## monoclinic gallium(III) oxide, Ga interstitial, charge +2, spin 1/2, about Cs symmetry, nucleus: Ga with 4 O at 1.82 to 2.13 Å and 1 Ga at 2.49 Å, part of the defect and with the most spin
DD-PBE0 on HSE06 geometries results
remark: this charge is never the stable one
e²qQ/h for ⁶⁹Ga: -17.7 MHz
∫(ρ↑ − ρ↓) dV over the atom's Voronoi cell: 0.290 electrons

## wurtzite gallium nitride (P63mc), H–P defect pair (H_i–P_N), charge 0, spin 1/2, about Cs symmetry, nucleus: Ga with 3 N at 1.92 to 1.94 Å, 1 H at 2.09 Å and 1 P at 2.24 Å, 2.09 Å from the atom with the most spin
DFT-HSE06 results
remark: this charge is never the stable one
e²qQ/h for ⁶⁹Ga: 18.0 MHz
quadrupole asymmetry parameter: 0.22
∫(ρ↑ − ρ↓) dV over the atom's Voronoi cell: 0.039 electrons
s-projected spin magnetization within the atom's PAW sphere: 0.008 electrons
local p-channel spin population (PAW-sphere projection): 0.015 electrons
integrated d spin density inside the atomic PAW sphere: 0.009 electrons

## InGaZnO4 (P2/m), Si on Ga's site next to a vacancy of Zn, Ga and Zn ordered in rows, charge 0, spin 1/2, about C1 symmetry, nucleus: Ga with 4 O at 1.83 to 1.88 Å, 2.45 Å from the atom with the most spin
DD-PBE0 on HSE06 geometries results
remark: this charge is never the stable one
e²qQ/h for ⁶⁹Ga: -17.9 MHz
∫(ρ↑ − ρ↓) dV over the atom's Voronoi cell: -0.005 electrons